Simulation summary

formula	space group	case	method	remark	result
wurtzite AlN	P63mc	Ti on Al's site next to Zn on Al's site, charge +1, spin 1/2, about Cs symmetry, nucleus: Ti with 4 N at 1.89 to 1.93 Å, part of the defect, 4.95 Å from the atom with the most spin	hybrid DFT (HSE06)	transition-metal guests' couplings missed their lab check	⁴⁷Ti isotropic hyperfine coupling constant -2.10 MHz; dipolar hyperfine constant T for ⁴⁷Ti (A∥ = a_iso + 2T) -0.20 MHz
hydroxylated monoclinic HfO2(001) surface (7.6 bridging OH/nm²)	-	surface O atom (bonded to H and Hf, and to Hf of the adsorbate; 0.8 Å above the adsorbate-free surface's top heavy atom) beside the adsorbed product of the step O-H* + (O)2Hf(NEtMe)2* → (O)3Hf(NEtMe)* + HNEtMe (earlier: Hf(NEtMe)4 binds at O-H and loses NEtMe as HNEtMe, then the grafted group loses NEtMe as HNEtMe to another O-H), surface concentration Γ = 0.95 nm⁻²	r2SCAN ΔSCF on r2SCAN+rVV10 geometries	its lab check passed, but had no case like this; the product may have lower forms	O 1s core ionization energy (relative to the vacuum level of the surface with no adsorbate, calibrated using one experimental peak) 537.04 eV; O 1s core-level shift with respect to the substrate line 1.74 eV; initial-state component of the O 1s binding energy shift with respect to the substrate line 0.61 eV; relaxation contribution to the O 1s chemical shift with respect to the substrate peak 1.13 eV
the transition state for diffusion of N into the Al/Rh-terminated RhAl(110) surface	-	1.3 N atoms/nm², between its most stable site up to 2.15 Å deep and that 2.15 to 4.3 Å deep	rev-vdW-DF2	-	N vibrational frequency (lower of two transverse modes, frozen lattice) 620 cm-1; N local vibrational mode (LVM) frequency, higher of two normal to the migration path, host frozen 653 cm-1
a-InZnO (In:Zn = 2:1)	-	In atom (with a share of the trapped electrons; neighbours O at 2.14, 2.15, 2.18 and 2.39 Å; nearest metal In at 2.98 Å; 2.41 Å from the defect) at interstitial H (charge -1; as a hydroxyl; nearest metals In at 2.4 Å, In at 2.5 Å, Zn at 2.6 Å, In at 2.7 Å and In at 2.8 Å)	DFT (r2SCAN)	not checked against measurements; a learned potential made the glass; it may ionize in a larger cell; metals trap two of the electrons, and in HSE06 such forms are almost never as stable as charge +1; includes a lasting rearrangement of the glass; without the cell's charged background, about 0.2 eV higher per unit of positive charge; with the core hole its sign may differ	initial-state indium 1s core-electron binding energy minus its mean value in the film without defects 0.46 eV; In 1s binding energy shift in the initial-state approximation, relative to the same atom without the defect 0.62 eV
monoclinic zirconium(IV) oxide	-	Zr-site Os, charge +3, spin 1/2, about C1 symmetry, nucleus: Zr with 7 O at 2.04 to 2.30 Å, 3.48 Å from the atom with the most spin	PBEsol on HSE06 geometries	-	net spin within the atom's Voronoi cell 0.007 electrons
one antimony atom adsorbed on a 1T-phase HfS2 monolayer	-	-	transition-state theory on PBEsol	the same calculation in r2SCAN+rVV10 missed its lab check on barriers; assumes that the spin changes freely along the path; the prefactor is assumed, and may be tenfold off	single-path hopping rate in the most favorable direction at 25 °C 5.3e+06 s⁻¹; single-path hopping rate in the most favorable direction at 100 °C 1.1e+08 s⁻¹; single-path hopping rate in the most favorable direction at 250 °C 3.8e+09 s⁻¹; single-path hopping rate in the most favorable direction at 400 °C 2.9e+10 s⁻¹
monolayer of HfOI2 isostructural with NbOI2	-	nonpolar reference, fully relaxed	DFT (LDA)	not checked against measurements; it has no polar well	total energy with respect to the polar structure 0.0 meV per 8-atom cell
a-InGaZnO4 cooled at a rate of 3 × 10¹² K/s	-	O atom (bonded to 2 In and 2 Ga; 3.01 Å from the defect) at interstitial H (charge -1; as a hydroxyl; nearest metals Ga at 2.4 Å, Zn at 2.4 Å, In at 2.5 Å, In at 2.8 Å and Ga at 3.3 Å)	DFT (r2SCAN)	not checked against measurements; a learned potential made the glass; it may ionize in a larger cell; metals trap two of the electrons, and in HSE06 such forms are almost never as stable as charge +1; includes a lasting rearrangement of the glass; without the cell's charged background, about 0.2 eV higher per unit of positive charge; with the core hole its sign may differ	initial-state oxygen 1s core-electron binding energy minus its mean value in the film without defects 0.58 eV; O 1s binding energy shift in the initial-state approximation, relative to the same atom without the defect -0.13 eV
hexagonal lanthanum sesquioxide	-	defect pair of La-site Al and La-site Ge, charge -1, atom: Ge with 3 O at 1.94 to 1.98 Å, part of the defect	HSE06 ΔSCF on r2SCAN geometries	such values missed their lab check	Ge 2p BE shift referenced to the germanium-on-lanthanum defect with charge +1 -1.48 eV
interstitial H in amorphous In-W oxide (In:W = 14:1)	-	156-atom sample no. 1, Fermi level at the conduction band minimum, against ½H2	HSE06 (relaxed in HSE06)	a learned potential made the glass; the activation energy is too high, to judge by measurements on In-Ga-Zn oxides	E_f + Em (lowest formation energy, long-range migration barrier), q = +1 -0.07 eV
cubic copper (Cu)	Fm-3m, #225	decohesion at a (111) layer of aluminum atoms substituting for copper, aluminum sheet concentration 9.04/nm², equivalent to 1 in every 2 primitive planar cells, neutral supercell, split at an interlayer distance of 2.06 Å	DFT (r2SCAN)	-	cleavage stress σ at an opening of 0.25 Å (unrelaxed) 17.4 GPa; cleavage stress σ at an opening of 0.45 Å (unrelaxed) 20.7 GPa; cleavage stress σ at an opening of 0.65 Å (unrelaxed) 19.6 GPa; cleavage stress σ at an opening of 0.9 Å (unrelaxed) 15.9 GPa; cleavage stress σ at an opening of 1.4 Å (unrelaxed) 9.17 GPa; cleavage stress σ at an opening of 2.2 Å (unrelaxed) 3.04 GPa
Si0.5Ge0.5(100) passivated with OH on the Si end and H on the Ge end of every dimer, switching sides from one dimer to the next in the row	-	N atom (in C6H18N3Ti; bonded to 2 C and Ti; one of 3 alike) of the adsorbed product of the step O-H* + Ti(NMe2)4 → O-Ti(NMe2)3* + HNMe2, surface concentration Γ = 0.82 nm⁻²	r2SCAN on r2SCAN+rVV10 geometries	one random arrangement of the alloy; the product may have lower forms	initial-state Bader charge of N (no core hole) -1.24 e; final-state partial charge on N from Bader analysis, including the charge of the core hole -1.19 e; adsorbate's uptake of Bader electrons in response to core ionisation (overstates the charge transfer) 0.16
cubic Mg3CdTe4	P-43m, #215	Cd-site Ga, chemically ordered alloy	DD-RSH-CAM	a charge may not be stable; this method missed its lab check on levels	emission linewidth at 300 K for hole capture by the 0 charge state 0.39 eV
the aqueous oxidation of the Si-H bond of SiH(SiH3)2-H (a cluster model of silicon) by HO2⁻	-	6 further explicit waters, etchant at 1 mol/L, multistep oxidation	LC-ωPBE-D3(BJ)/SMD//B3LYP-D4	this method missed its lab check	reactant-complex free energy at 25 °C, referenced to the free reactants 20.3 kJ/mol; ΔG_TS1 relative to the sum of the isolated reactants (Si–O bond making, T = 25 °C) 48.9 kJ/mol; ΔG(INT) vs. separated reactants (adduct, 25 °C) 37.3 kJ/mol; Gibbs free energy change from the free reactants to the second transition state (H–O bond forms as the Si–H and O–O bonds break) at 25 °C 112.7 kJ/mol; ΔG(separated reactants → product complex) at 25 °C -401.8 kJ/mol
reaction Ni(iPr-dad)2* → Ni(CH3CH(CH3)NCHCHNC(CH3)CH3)(iPr-dad)* + H* on Ni/Si-terminated NiSi(111) precovered with 0.6 iPr-dad per nm²	-	1.54 nm² cell, iPr-dad: 1,4-diisopropyl-1,4-diazabutadiene	harmonic transition-state theory on RPBE//rev-vdW-DF2	the layer rearranges into a higher form than its reference, and a lower one may exist; may be too fast, as any rise to the separated fragments isn't counted; the reactant is unbound in this method, so this means little	log10(k1/s⁻¹), forward step, T = 200 °C 13.0; log10(k1/s⁻¹), forward step, T = 300 °C 13.1; log10(k1/s⁻¹), forward step, T = 400 °C 13.1
gas-phase reaction Ni(PF3)3 → Ni(PF3)2 + PF3	-	-	a collision-limit estimate on r2SCAN-D4//PBE0-D3(BJ)	not checked against measurements	log10 of an upper bound on the high-pressure rate constant in s⁻¹ at 200 °C 0.0; log10 of an upper bound on the high-pressure rate constant in s⁻¹ at 300 °C 3.3; log10 of an upper bound on the high-pressure rate constant in s⁻¹ at 400 °C 5.6